With HSE06 under pressure (with r2SCAN's cells and pressures), we obtain for As7 K3 (R3, no. 146) a HSE06 gap's slope with the logarithm of the volume of 0.31 eV and a least direct HSE06 gap's slope with the logarithm of the volume of 0.20 eV.

Calculations on B1 Se3 Tl1 (Cc, no. 9) with HSE06 under pressure (with r2SCAN's cells and pressures) yield a HSE06 gap's slope with the logarithm of the volume of 1.94 eV, a least direct HSE06 gap's slope with the logarithm of the volume of 0.99 eV and a size of the slope of the HSE06 band gap with the logarithm of the volume of 1.94 eV.

Calculations on Cs2 Te1 (Pnma, no. 62) with HSE06 under pressure (with r2SCAN's cells and pressures) yield a HSE06 gap's slope with the logarithm of the volume of -2.56 eV and a least direct HSE06 gap's slope with the logarithm of the volume of -2.56 eV.